{"formula": "Pu2Cu7", "sg": "Cmcm, orthorhombic", "xc": "r²SCAN", "largest local moment [μB]": 4.93, "saturation magnetization [T]": 0.98, "unsigned degree of spin polarisation at EF [%]": 55, "energy advantage of parallel spin alignment over the best alternative arrangement [meV per magnetic atom]": 6}
{"formula": "MnFe4Ga(-221) surface", "sg": "P-1, triclinic", "xc": "r²SCAN", "work function φ [eV]": 4.59}
{"formula": "CdBeSe2", "sg": "I-42d, tetragonal", "xc": "HSE06", "calculated minimum vertical gap between the valence and conduction bands [eV]": 2.81, "bandgap calculated with spin–orbit coupling (SOC) [eV]": 2.70}
{"formula": "Bi2AsTe(10-11) surface", "sg": "R-3m, rhombohedral", "xc": "r2SCAN+rVV10", "work function φ [eV]": 4.21}